Computed values

Compound	Symmetry	Functional	Result
Hf₂Ti₄Sn₃C₃	C2/c	r2SCAN meta-GGA	E_form -0.80 eV atom⁻¹
Mn₂Pt₅In	Pbam	r2SCAN meta-GGA	Mn atomic magnetic moment μ(Mn) 4.13 Bohr magnetons; In atomic magnetic moment μ(In) -0.04 Bohr magnetons